Simulation summary

The reaction Si-O + HCl → Si-Cl + H-O of one molecule with one Si-O bond in organosilicate glass (SiCOH) with one methyl group to each Si (modelled as Si22C22O33H66) (at one 1.61 Å bond picked as typical, with the attacked Si bonded to 3 O and 1 C, and the leaving O to 2 Si at an angle of 149° to the bond, in the product) was studied in r2SCAN+rVV10 (remark: the glass is a bond-switching model), where its Bader charge on the attacked Si atom equals 3.05 e, its QTAIM charge of the leaving O atom equals -1.47 e, its QTAIM charge of the molecule's Cl atom equals -0.77 e and its Bader charge on the transferred H atom equals 0.64 e.

The reaction Si-C + HF → Si-F + H-C of one molecule with one Si-C bond in amorphous silicon oxycarbide with 9% C and no H (modelled as Si42C10O64) (at one 1.97 Å bond picked for a low transition state, with the attacked Si bonded to 2 O and 2 C, and the leaving C to 4 Si at angles of 84°, 104° and 129° to the bond, at the transition state) was studied in r2SCAN+rVV10 (remark: the glass is a bond-switching model), where its Bader charge on the attacked Si atom equals 3.02 e, its QTAIM charge of the leaving C atom equals -2.55 e, its QTAIM charge of the molecule's F atom equals -0.78 e and its Bader charge on the transferred H atom equals 0.56 e.

The reaction Si-H + CH3OH → Si-OCH3 + H2 of one molecule with one Si-H bond in hydrogenated amorphous silicon carbonitride (SiCN:H) with 39% H (modelled as Si36N22C28H54) (at one 1.49 Å bond picked as typical, with the attacked Si bonded to 1 H, 2 N and 1 C, and the leaving H to 1 Si, in the product) was studied in r2SCAN+rVV10 (remark: the glass is a bond-switching model), where its Bader charge on the attacked Si atom equals 3.05 e and its QTAIM charge of the molecule's O atom equals -1.39 e.

The reaction Si-O + H2O → Si-OH + H-O of one molecule with one Si-O bond in amorphous phase of MgSiO3 (at one 1.61 Å bond picked as typical, with the attacked Si bonded to 4 O, and the leaving O to 1 Si and 3 Mg at angles of 82°, 99° and 113° to the bond, at the transition state) was studied in r2SCAN+rVV10 (remark: a learned potential made the glass; other bonds change too; the attacked bond doesn't fully break), where its Bader charge on the attacked Si atom equals 3.22 e, its QTAIM charge of the leaving O atom equals -1.54 e, its QTAIM charge of the molecule's O atom equals -1.33 e and its Bader charge on the transferred H atom equals 0.64 e.

Within r2SCAN+rVV10, the reaction Si-O + CH3OH → Si-OCH3 + H-O of one molecule with one Si-O bond in amorphous phase of SiO2 (at one 1.62 Å bond picked for a low product, with the attacked Si bonded to 4 O, and the leaving O to 2 Si at an angle of 143° to the bond, with the molecule beside it, before it reacts) (remark: a learned potential made the glass) is found to have a Bader charge on the attacked Si atom of 3.26 e, a QTAIM charge of the leaving O atom of -1.63 e, a QTAIM charge of the molecule's O atom of -1.18 e and a Bader charge on the transferred H atom of 0.61 e.

Within r2SCAN+rVV10, the reaction Si-O + HF → Si-F + H-O of one molecule with one Si-O bond in B/P co-doped amorphous silica (3 B and 2 P per 14 Si, Si28B6P4O75 supercell) (at one 1.61 Å bond picked as typical, with the attacked Si bonded to 4 O, and the leaving O to 2 Si at an angle of 137° to the bond, before the molecule comes) (remark: the glass is a bond-switching model) is found to have a Bader charge on the attacked Si atom of 3.27 e and a QTAIM charge of the leaving O atom of -1.63 e.

Within r2SCAN+rVV10, the reaction Si-O + H2S → Si-SH + H-O of one molecule with one Si-O bond in organosilicate glass (SiCOH) with two methyl groups to three Si (modelled as Si27C18O45H54) (at one 1.64 Å bond picked for a low product, with the attacked Si bonded to 3 O and 1 C, and the leaving O to 2 Si at an angle of 134° to the bond, at the transition state) (remark: the glass is a bond-switching model) is found to have a Bader charge on the attacked Si atom of 2.98 e, a QTAIM charge of the leaving O atom of -1.54 e, a QTAIM charge of the molecule's S atom of -0.52 e and a Bader charge on the transferred H atom of 0.59 e.

The reaction Si-CH3 + HCl → Si-Cl + CH4 of one molecule with one Si-CH3 bond in hydrogenated amorphous silicon carbide (SiC:H) with 42% H (modelled as Si40C44H60) (at one 1.89 Å bond picked as typical, with the attacked Si bonded to 4 C, and the leaving C to 3 H and 1 Si at angles of 111°, 111° and 112° to the bond, with the molecule beside it, before it reacts) was studied in r2SCAN+rVV10 (remark: the glass is a bond-switching model), where its Bader charge on the attacked Si atom equals 2.74 e, its QTAIM charge of the leaving C atom equals -0.72 e, its QTAIM charge of the molecule's Cl atom equals -0.31 e and its Bader charge on the transferred H atom equals 0.31 e.

Within r2SCAN+rVV10, the reaction Si-O + H2O → Si-OH + H-O of one molecule with one Si-O bond in BSG (Si30B8O72, B:Si = 4:15) (at one 1.63 Å bond picked for a low transition state and for a low product, with the attacked Si bonded to 4 O, and the leaving O to 1 B and 1 Si at an angle of 137° to the bond, in the product) (remark: the glass is a bond-switching model) is found to have a Bader charge on the attacked Si atom of 3.26 e, a QTAIM charge of the leaving O atom of -1.46 e, a QTAIM charge of the molecule's O atom of -1.46 e and a Bader charge on the transferred H atom of 0.66 e.

Within r2SCAN+rVV10, the reaction Si-O + HCl → Si-Cl + H-O of one molecule with one Si-O bond in PSG with a 1:8 P:Si atomic ratio (modeled as Si32P4O74) (at one 1.63 Å bond picked for a low product, with the attacked Si bonded to 4 O, and the leaving O to 2 Si at an angle of 137° to the bond, before the molecule comes) (remark: the glass is a bond-switching model) is found to have a Bader charge on the attacked Si atom of 3.26 e and a QTAIM charge of the leaving O atom of -1.63 e.

The reaction Si-N + HF → Si-F + H-N of one molecule with one Si-N bond in a-SiBCN containing 8 at.% H (Si28B24N54C8H10 cell) (at one 1.86 Å bond picked for a low transition state, with the attacked Si bonded to 3 N and 1 C, and the leaving N to 3 Si at angles of 107° and 119° to the bond, in the product) was studied in r2SCAN+rVV10 (remark: the glass is a bond-switching model; the attacked bond doesn't fully break), where its Bader charge on the attacked Si atom equals 3.02 e, its QTAIM charge of the leaving N atom equals -1.93 e, its QTAIM charge of the molecule's F atom equals -0.89 e and its Bader charge on the transferred H atom equals 0.43 e.

The reaction Si-O + HBr → Si-Br + H-O of one molecule with one Si-O bond in amorphous phase of Si2N2O (at one 1.63 Å bond picked as typical, with the attacked Si bonded to 2 O and 2 N, and the leaving O to 2 Si at an angle of 135° to the bond, at the transition state) was studied in r2SCAN+rVV10 (remark: a learned potential made the glass; the highest of 2 saddles), where its Bader charge on the attacked Si atom equals 3.15 e, its QTAIM charge of the leaving O atom equals -1.60 e, its QTAIM charge of the molecule's Br atom equals -0.34 e and its Bader charge on the transferred H atom equals 0.32 e.

Within r2SCAN+rVV10, the reaction Si-O + HCl → Si-Cl + H-O of one molecule with one Si-O bond in organosilicate glass (SiCOH) with CH3/Si = 1/3 (Si30C10O55H30 model) (at one 1.62 Å bond picked as typical, with the attacked Si bonded to 4 O, and the leaving O to 2 Si at an angle of 137° to the bond, before the molecule comes) (remark: the glass is a bond-switching model) is found to have a Bader charge on the attacked Si atom of 3.27 e and a QTAIM charge of the leaving O atom of -1.63 e.

Within r2SCAN+rVV10, the reaction Si-N + NH3 → Si-NH2 + H-N of one molecule with one Si-N bond in amorphous phase of Hf2Si2O5N2 (at one 1.72 Å bond picked as typical, with the attacked Si bonded to 2 O and 2 N, and the leaving N to 3 Si at angles of 109° and 128° to the bond, at the transition state) (remark: a learned potential made the glass; other bonds change too; the attacked bond doesn't fully break) is found to have a Bader charge on the attacked Si atom of 3.16 e, a QTAIM charge of the leaving N atom of -2.15 e, a QTAIM charge of the molecule's N atom of -1.48 e and a Bader charge on the transferred H atom of 0.45 e.

Within r2SCAN+rVV10, the reaction Si-F + HF → Si-F + HF of one molecule with one Si-F bond in fluorinated silica glass (SiOF) at 7 at.% F (simulated as Si36F8O68) (at one 1.59 Å bond picked for a low product, with the attacked Si bonded to 1 F and 3 O, and the leaving F to 1 Si, with the molecule beside it, before it reacts) (remark: the glass is a bond-switching model) is found to have a Bader charge on the attacked Si atom of 3.27 e, a QTAIM charge of the leaving F atom of -0.86 e, a QTAIM charge of the molecule's F atom of -0.80 e and a Bader charge on the transferred H atom of 0.78 e.

Within r2SCAN+rVV10, the reaction Si-O + H2O → Si-OH + H-O of one molecule with one Si-O bond in CH2-bridged OSG (SiCOH) with CH2 at 25% of the bridging sites (modeled as Si32C16O48H32) (at one 1.63 Å bond picked as typical, with the attacked Si bonded to 2 O and 2 C, and the leaving O to 2 Si at an angle of 145° to the bond, at the transition state) (remark: the glass is a bond-switching model) is found to have a Bader charge on the attacked Si atom of 3.00 e, a QTAIM charge of the leaving O atom of -1.49 e, a QTAIM charge of the molecule's O atom of -1.39 e and a Bader charge on the transferred H atom of 0.65 e.

Within r2SCAN+rVV10, the reaction Si-O + HF → Si-F + H-O of one molecule with one Si-O bond in non-crystalline SiO2 with 1 mol of OH per 6 mol of Si (simulation cell Si36O75H6) (at one 1.64 Å bond picked for a low transition state, with the attacked Si bonded to 4 O, and the leaving O to 2 Si at an angle of 120° to the bond, in the product) (remark: the glass is a bond-switching model) is found to have a Bader charge on the attacked Si atom of 3.28 e, a QTAIM charge of the leaving O atom of -1.45 e, a QTAIM charge of the molecule's F atom of -0.85 e and a Bader charge on the transferred H atom of 0.65 e.

Within r2SCAN+rVV10, the reaction Si-O + NH3 → Si-NH2 + H-O of one molecule with one Si-O bond in amorphous phase of Al2SiO5 (at one 1.61 Å bond picked for a low transition state, with the attacked Si bonded to 4 O, and the leaving O to 1 Si and 1 Al at an angle of 122° to the bond, at the transition state) (remark: a learned potential made the glass; other bonds change too; the attacked bond doesn't fully break) is found to have a Bader charge on the attacked Si atom of 3.23 e, a QTAIM charge of the leaving O atom of -1.54 e, a QTAIM charge of the molecule's N atom of -1.57 e and a Bader charge on the transferred H atom of 0.68 e.

Within r2SCAN+rVV10, the reaction Si-N + H2S → Si-SH + H-N of one molecule with one Si-N bond in amorphous Si3N4 (at one 1.74 Å bond picked as typical, with the attacked Si bonded to 4 N, and the leaving N to 3 Si at angles of 109° and 130° to the bond, at the transition state) (remark: a learned potential made the glass; other bonds change too; the attacked bond doesn't fully break) is found to have a Bader charge on the attacked Si atom of 3.04 e, a QTAIM charge of the leaving N atom of -2.20 e, a QTAIM charge of the molecule's S atom of -0.76 e and a Bader charge on the transferred H atom of 0.27 e.

The reaction Si-H + H2 → Si-H + H2 of one molecule with one Si-H bond in amorphous Si:H at 10 at.% H concentration (cell composition H12Si108) (at one 1.5 Å bond picked for a low product, with the attacked Si bonded to 1 H and 3 Si, and the leaving H to 1 Si, in the product) was studied in r2SCAN+rVV10 (remark: a learned potential made the glass), where its Bader charge on the attacked Si atom equals 0.61 e and its atoms-in-molecules (AIM) net charge of the molecule's attacking hydrogen equals -0.63 e.

Within r2SCAN+rVV10, the reaction Si-O + H2O → Si-OH + H-O of one molecule with one Si-O bond in a-SiOCN containing 11 at.% H (Si40O40N18C10H14 cell) (at one 1.65 Å bond picked for a low transition state, with the attacked Si bonded to 2 O and 2 N, and the leaving O to 2 Si at an angle of 134° to the bond, with the molecule beside it, before it reacts) (remark: the glass is a bond-switching model) is found to have a Bader charge on the attacked Si atom of 3.18 e, a QTAIM charge of the leaving O atom of -1.63 e, a QTAIM charge of the molecule's O atom of -1.25 e and a Bader charge on the transferred H atom of 0.62 e.

Within r2SCAN+rVV10, the reaction Si-N + NH3 → Si-NH2 + H-N of one molecule with one Si-N bond in Si-rich a-SiN:H with 13 at.% H (Si52N56H16 model) (at one 1.78 Å bond picked as typical, with the attacked Si bonded to 3 N and 1 Si, and the leaving N to 3 Si at angles of 116° and 122° to the bond, at the transition state) (remark: the glass is a bond-switching model; the attacked bond doesn't fully break) is found to have a Bader charge on the attacked Si atom of 2.53 e, a QTAIM charge of the leaving N atom of -2.15 e, a QTAIM charge of the molecule's N atom of -1.46 e and a Bader charge on the transferred H atom of 0.50 e.

Within r2SCAN+rVV10, the reaction Si-C + NH3 → Si-NH2 + H-C of one molecule with one Si-C bond in hydrogenated amorphous silicon carbonitride (a-SiCN:H, 21 at.% H, Si46N32C26H28 cell) (at one 1.91 Å bond picked as typical, with the attacked Si bonded to 2 N and 2 C, and the leaving C to 4 Si at angles of 98°, 118° and 137° to the bond, at the transition state) (remark: the glass is a bond-switching model) is found to have a Bader charge on the attacked Si atom of 2.84 e, a QTAIM charge of the leaving C atom of -2.43 e, a QTAIM charge of the molecule's N atom of -1.52 e and a Bader charge on the transferred H atom of 0.30 e.

Within r2SCAN+rVV10, the reaction Si-H + HF → Si-F + H2 of one molecule with one Si-H bond in a-SiN:H with 20 at.% H (Si44N62H26 model) (at one 1.49 Å bond picked for a low product, with the attacked Si bonded to 1 H and 3 N, and the leaving H to 1 Si, in the product) (remark: the glass is a bond-switching model) is found to have a Bader charge on the attacked Si atom of 3.15 e and a QTAIM charge of the molecule's F atom of -0.88 e.

Within r2SCAN+rVV10, the reaction Si-O + H2O → Si-OH + H-O of one molecule with one Si-O bond in amorphous La2Si2O7 (at one 1.59 Å bond picked as typical, with the attacked Si bonded to 4 O, and the leaving O to 1 Si and 2 La at angles of 95° and 119° to the bond, at the transition state) (remark: a learned potential made the glass; other bonds change too; the attacked bond doesn't fully break) is found to have a Bader charge on the attacked Si atom of 3.23 e, a QTAIM charge of the leaving O atom of -1.48 e, a QTAIM charge of the molecule's O atom of -1.40 e and a Bader charge on the transferred H atom of 0.63 e.

The reaction Si-N + HF → Si-F + H-N of one molecule with one Si-N bond in amorphous Si4O5N2 (at one 1.73 Å bond picked as typical, with the attacked Si bonded to 2 O and 2 N, and the leaving N to 3 Si at angles of 107° and 129° to the bond, in the product) was studied in r2SCAN+rVV10 (remark: a learned potential made the glass; the attacked bond doesn't fully break), where its Bader charge on the attacked Si atom equals 3.21 e, its QTAIM charge of the leaving N atom equals -2.04 e, its QTAIM charge of the molecule's F atom equals -0.86 e and its Bader charge on the transferred H atom equals 0.48 e.